Crystal & System & Method & Mean length of the stretching bonds [Å] \\
\hline
OH-terminated α-Al$_{2}$O$_{3}$(0001) with 15.3 bridging OH nm⁻² & band of the O-H stretch of OH bonded to two Al (the lower in wavenumber of 2 such; 3 modes per cell) at the reacting site before the step O-H* + MoF6 → O-MoF5* + HF, 1.4 nm² cell & rev-vdW-DF2 & 0.972 \\